{"formula": "CsBF4 (caesium tetrafluoroborate)", "sg": "#62", "xc": "r2SCAN meta-GGA", "EFG Vzz (Cs) [×10²¹ V/m²]": -2.86, "Cs-site field-gradient asymmetry parameter": 0.66, "absolute value of eQV_zz/h at the cesium nucleus [MHz]": 0.237, "highest-frequency Cs NQR line [MHz]": 0.048, "EFG Vzz (B) [×10²¹ V/m²]": -0.119, "B-site field-gradient asymmetry parameter": 0.79}